DFT results

Crystal	Case	Theory	Remark	Result
amorphous SiO2 with 4.1 OH/nm²	reaction O-H* + HfCp(NMe2)3 → O-Hf(C5H5)(NMe2)2* + HNMe2 (HfCp(NMe2)3 = (cyclopentadienyl)tris(dimethylamido)hafnium) at a full inhibitor layer of (dimethylamino)dimethyl(octyl)silane (bound by SiMe2(nOct)(NMe2) + H* → SiC10H23* + C2H7N; 2.8 per nm²), less one molecule per cell,, 1.45 nm² cell, gas at 10 Pa	transition-state theory on r²SCAN+rVV10	not checked against measurements; an unconfirmed saddle; one patch of a glass that a learned potential made; the reference layer relaxed to a lower form; the slab has a lower form; with estimated vibrations	Arrhenius activation energy of the reaction from the adsorbed state (250 °C) 0.88 eV; log10 of the prefactor of the reaction from the adsorbed state in s⁻¹ (250 °C) 9.3; log10 of the rate constant of the reaction from the adsorbed state in s⁻¹ (250 °C) 0.8; log10 of the reverse rate constant in s⁻¹ (250 °C) 5.0; log10 of the reaction probability per collision (250 °C) -11.3
amorphous HfO2 with 6.7 OH/nm²	reaction Hf(NO3)4 → Hf(NO3)3* + NO3* at a full inhibitor layer of (dimethylamino)trimethylsilane (bound by SiMe3(NMe2) + H* → SiC3H9* + C2H7N; 2.5 per nm²), less one molecule per cell,, 1.19 nm² cell, gas at 10 Pa	transition-state theory on r²SCAN+rVV10	not checked against measurements; one patch of a glass that a learned potential made; with estimated vibrations	Arrhenius activation energy of the reaction from the adsorbed state (250 °C) 0.43 eV; log10 of the prefactor of the reaction from the adsorbed state in s⁻¹ (250 °C) 13.1; log10 of the rate constant of the reaction from the adsorbed state in s⁻¹ (250 °C) 8.9; log10 of the reverse rate constant in s⁻¹ (250 °C) 7.8; log10 of the forward rate per site in s⁻¹, ignoring the reverse reaction (250 °C) 4.0
clean TiN(100)	reaction [C4H9S]* + ZnEt2 → Et* + [C4H9S]ZnEt (ZnEt2 = diethylzinc) at a full inhibitor layer of butanethiol (bound by BuSH → C4H9S* + ½ H2; 5.6 per nm²), 1.78 nm² cell, gas at 10 Pa	transition-state theory on optB88-vdW//r²SCAN+rVV10	not checked against measurements; from a constrained structure, not a true saddle; its electronic state is in doubt; the products lie above the transition state; the reference layer relaxed to a lower form; the top may be a constrained point on the way into the layer; with estimated vibrations	Arrhenius activation energy of the reaction from the adsorbed state (250 °C) 1.87 eV; log10 of the rate constant of the reaction from the adsorbed state in s⁻¹ (250 °C) -4.7
bare Cu(110)	reaction MoCl5 → MoCl4* + Cl*, 1.08 nm² cell, gas at 10 Pa	transition-state theory on optB88-vdW//r²SCAN+rVV10	r2SCAN+rVV10 missed its lab check on sticking probabilities; the saddle may be that of another motion	Arrhenius activation energy of the reaction from the adsorbed state (250 °C) 0.23 eV; log10 of the rate constant of the reaction from the adsorbed state in s⁻¹ (250 °C) 10.5; log10 of the reverse rate constant in s⁻¹ (250 °C) 4.8; log10 of the reaction probability per collision (250 °C) 0.0